With RPBE//r2SCAN+rVV10, we obtain for the etch step H(g) → H (on its neighbour Si), with the surface's Si-Si parted (the first reaction of H• near the Si-Si back bond of (*Si)2(*SiCl)SiCl) on Si(100) 2×1 with both atoms of every dimer bearing one Cl (periodic surface cell, 1.18 nm² in area) (remark: not checked against measurements) an adsorption energy before reaction (negative if bound) of 0.08 eV and an E(product) − E(separated reactants) of -0.79 eV.
With ωB97M-V//r2SCAN+rVV10, we obtain for the reaction O-H* + B2H6 → O-B2H5* + H2 (first ligand exchange) on α-cristobalite SiO2(101) with 4.9 single silanols per nm² (1.63 nm² cell) (remark: not checked against measurements) an adsorption energy before reaction (negative if bound) of -0.30 eV and an E_rxn at the most stable site found (separated products vs. separated reactants) of -0.80 eV.